Within PBEsol ΔSCF on r2SCAN+rVV10 geometries, a surface Ru atom (bonded to H, 6 Al and 4 Ru, and to P of the adsorbate; 0.1 Å above the adsorbate-free surface's top heavy atom; one of 2 alike) beside reacted PH3 (split into HP (on Ru) and 2 × H (on Ru)) on bare, unpassivated (110) RuAl (coverage 1.00 per nm²) (remark: its lab check passed, but had no case like this; other products may be lower) is found to have a core-level Ru 3d5/2 binding-energy shift (relative to the substrate's own line) of 0.49 eV.